| Crystal | System | Theory | Remark | Lower limit of the common logarithm of the W(110)-to-Si3N4 uptake-rate ratio at 250 °C | Lower limit of the common logarithm of the W(110)-to-Si3N4 uptake-rate ratio at 350 °C | Upper limit of log10(R_W(110)/R_Si3N4) for uptake at 250 °C | Upper limit of log10(R_W(110)/R_Si3N4) for uptake at 350 °C |
|---|---|---|---|---|---|---|---|
| bare W(110) vs. amorphous Si3N4 (4.3 nm⁻² NH2, 4.3 nm⁻² NH) | initial uptake of Mo(CO)6 after the inhibitor pyrrole (100 Pa; a layer with a one-molecule gap in each cell wherever it stays), under 10 Pa of precursor | transition-state theory on r2SCAN+rVV10 (no better than guessing on published processes) | this method missed its lab check on sticking probabilities; first steps on ideal surfaces, not a film's selectivity; one patch of a glass that a learned potential made; the limits are for a further step that takes 1 s or no time; the slab has a lower form; this approach missed its lab check on selectivity; uptake on Si3N4 is rough; uptake on W(110) is rough | 8.5 | 4.7 | 9.5 | 7.7 |